DFT results

Ba4NiZn (#123) | DFT (r2SCAN) | near-Fermi-level density of states (DOS, window half-width ≈ 0.2 eV): 0.985 states/eV per atom
CsNa2As (R3m), on the lattice of CsNa2P | DFT (PBEsol) | near-Fermi-level density of states (DOS, window half-width ≈ 0.2 eV): 0.196 states/eV per atom | average band velocity magnitude at EF: 1.319 10⁵ m/s
WC-type TaC, strained +3.38% in shear between [11-20] and [1-100] | DFT (PBEsol) | near-Fermi-level density of states (DOS, window half-width ≈ 0.2 eV): 0.810 states/eV per atom | average band velocity magnitude at EF: 3.748 10⁵ m/s | E_strain: 7.088 meV atom⁻¹ | τ: 5.895 GPa
MnCuGa (#194), +0.8% biaxial strain parallel to (11-20) | DFT (PBEsol) | near-Fermi-level density of states (DOS, window half-width ≈ 0.2 eV): 0.586 states/eV per atom | spin polarisation near the Fermi level: -33.08 % | maximum local spin moment: 2.943 Bohr magnetons | E_strain: 1.353 meV atom⁻¹ | average in-plane stress (σxx + σyy)/2 (tensile > 0): 2.053 GPa
ScCu2 (#191), with the lattice vectors of ScZn2 | DFT (r2SCAN) | near-Fermi-level density of states (DOS, window half-width ≈ 0.2 eV): 0.699 states/eV per atom | average band velocity magnitude at EF: 4.540 10⁵ m/s | Drude plasma energy ħω_p averaged over directions: 5.438 eV | unscreened plasma energy in the basal plane: 5.976 eV | unscreened plasma frequency along c: 4.157 eV | ρ × λ (directional average): 9.648 10⁻¹⁶ Ω m²
ordered HgBr0.5I0.5 (#101), with the lattice vectors of Au2BrI | DFT (r2SCAN) | near-Fermi-level density of states (DOS, window half-width ≈ 0.2 eV): 0.898 states/eV per atom
Au3Cu2 (#71) | HSE12 | near-Fermi-level density of states (DOS, window half-width ≈ 0.2 eV): 0.208 states/eV per atom
TiTaSi2 (#26) | DFT (PBEsol) | near-Fermi-level density of states (DOS, window half-width ≈ 0.2 eV): 0.521 states/eV per atom | Voigt–Reuss–Hill shear modulus: 105.2 GPa | E_VRH: 265.5 GPa | Poisson's ratio (Voigt–Reuss–Hill average): 0.262 | longitudinal wave velocity of the polycrystalline aggregate: 6.371 km/s | shear sound speed (polycrystalline): 3.618 km/s